{"formula": "YCo", "sg": "Cmcm", "case": "-1% uniaxial strain along [100]", "xc": "PET-OMAD-S (machine-learned potential)", "atomic volume [Å³ per atom]": 19}